Calculated properties

With r2SCAN meta-GGA, we obtain for SrAl4Sb2O12 [I4/m] a peak center of the strongest Raman line of 782 cm^-1, an area fraction of the most intense Raman line in per cent of 23, a scattering efficiency of the strongest Raman line of 58 ×10⁻⁹ per cm per sr, a total Raman scattering efficiency of 250 ×10⁻⁹ per cm per sr and a mean ε<sub>∞</sub> of 3.25. Calculations on mobile holes (h⁺) in TaLaS<sub>4</sub> [I4<sub>1</sub>/amd] with HSE06+SOC yield a thermopower at 300 K for a doping level of 1e+18 cm⁻³ of 607 μV/K, a thermopower at 300 K for a doping level of 1e+19 cm⁻³ of 409 μV/K, a thermopower at 300 K for a doping level of 1e+20 cm⁻³ of 220 μV/K and a thermopower at 300 K for a doping level of 1e+21 cm⁻³ of 72 μV/K. Calculations on AlCdCuS<sub>3</sub> [Cm] with HSE06 hybrid DFT yield an ion-clamped dielectric constant of 5.52, a refractive index n of 2.35, a n<sub>max</sub> − n<sub>min</sub> of 0.050, a normal-incidence reflectivity from ε<sub>∞</sub> of 0.162 and an electronic polarizability of 17.6 Å³ per formula unit. Calculations on mobile holes (h⁺) in GeAs<sub>2</sub>O<sub>7</sub> [P-1] with HSE06+SOC (remark: The holes are so heavy that they may hop rather than move in bands, which the calculation assumes) yield a maximum power factor divided by relaxation time at 300 K of 7.3 ×10¹⁰ W/(m K² s), a maximum power factor divided by relaxation time at 600 K of 13 ×10¹⁰ W/(m K² s) and a maximum power factor divided by relaxation time at 900 K of 14 ×10¹⁰ W/(m K² s). With r2SCAN+rVV10, we obtain for Cs<sub>2</sub>S<sub>3</sub> [Cmc2<sub>1</sub>] a Cs rms displacement from equilibrium along a, ⟨u_a²⟩^(1/2), at 298 K of 0.185 angstrom, a root-mean-square displacement of cesium atoms along b at 298 K of 0.159 angstrom, an rms displacement of Cs along c at 298 K of 0.179 angstrom, a S rms displacement from equilibrium along a, ⟨u_a²⟩^(1/2), at 298 K of 0.166 angstrom, a root-mean-square displacement of sulfur atoms along b at 298 K of 0.173 angstrom and an rms displacement of S along c at 298 K of 0.180 angstrom. With r2SCAN meta-GGA, we obtain for BaSrZn2O2Se2 [P3m1] a piezoelectric stress coefficient e<sub>33</sub> maximized over crystal orientation of 0.37 C/m², a piezoelectric coefficient d<sub>33</sub> maximized over crystal orientation of 5.9 pC/N, a largest piezoelectric shear constant d of 13.0 pC/N, a hydrostatic piezoelectric strain coefficient (magnitude) of 1.8 pC/N, a highest longitudinal piezoelectric coefficient g of 57.4 mV m/N and a maximum piezoelectric coupling k² for the thickness mode of 1.5 %. With r2SCAN+rVV10, we obtain for CdS [P6<sub>3</sub>mc] a per-axis rms displacement of Cd atoms from equilibrium at 298 K of 0.138 angstrom and a per-axis rms displacement of S atoms from equilibrium at 298 K of 0.124 angstrom. With r2SCAN meta-GGA, we obtain for AlScBa<sub>2</sub>O<sub>5</sub> [Cm] (remark: has imaginary modes; without LO-TO splitting) an ω<sub>max</sub>(Γ) of 823 cm^-1. Calculations on Ca<sub>2</sub>Sb [I4/mmm] with r2SCAN+rVV10 yield a mean vibrational frequency of 133 cm^-1, a Debye temperature from the first moment of the phonon density of states of 255 K, a largest gap in the phonon spectrum of 0 cm^-1, a phonon zero-point energy E<sub>ZP</sub> of 24.7 meV atom⁻¹ and a specific isochoric heat capacity c<sub>v</sub> at T = 298 K of 0.357 J/g·K. With PBEsol+SOC, we obtain for Sn<sub>2</sub>Ru [I4/mcm] a SC gap of 0.28 meV, a relative variation of the superconducting energy gap Δ of 110 %, a London penetration depth λ<sub>L</sub> of 47 nm, a coherence length of 280 nm, a Sommerfeld constant γ including the electron-phonon factor (1 + λ) of 6.7 mJ/(K² mol of formula units) and a N_↑(E<sub>F</sub>) + N_↓(E<sub>F</sub>) of 0.59 per eV per atom. With r2SCAN meta-GGA, we obtain for IrY<sub>3</sub>O<sub>6</sub> [R-3] (at 300 K) a phonon frequency below which 50% of the heat is carried of 55 cm^-1 and a phonon frequency below which 90% of the heat is carried of 141 cm^-1. Calculations on Au<sub>2</sub>Ba<sub>5</sub>O<sub>8</sub> [I4/mmm] with r2SCAN meta-GGA yield an ion-clamped dielectric constant of 4.53, an ε<sub>0</sub> − ε<sub>∞</sub> of 12.8, a refractive index n of 2.13, a n<sub>max</sub> − n<sub>min</sub> of 0.173, a normal-incidence reflectivity from ε<sub>∞</sub> of 0.130 and an electronic polarizability of 33.9 Å³ per formula unit.